First-principles data

r²SCAN predicts that TiReSi in P$\bar{6}$2m, hexagonal has a magnetic moment of 0.00 μB/atom.

r²SCAN+D4 predicts that BiBr$_2$F in Immm, orthorhombic has a magnetic moment of 0.00 μB/atom.

r²SCAN+rVV10 gives Cr$_3$Nb$_5$Se$_{20}$ in Pm, monoclinic (remark: the magnetic order is undecided) a magnetic moment of 0.32 μB/atom.

r²SCAN gives YSc$_2$Rh in Pnma, orthorhombic a magnetic moment of 0.14 μB/atom.

HSE06 gives SnTe$_7$S$_8$O$_{32}$ in P1, triclinic a magnetic moment of 0.00 μB/atom.

r²SCAN gives La3Zn4Ga4 in Immm a magnetic moment of 0.00 μB/atom.

r²SCAN predicts that Ti$_5$ZnGa$_3$ in P6$_3$/mcm, hexagonal has a magnetic moment of 0.00 μB/atom.

r²SCAN gives CdSiF6 in R-3 a magnetic moment of 0.00 μB/atom.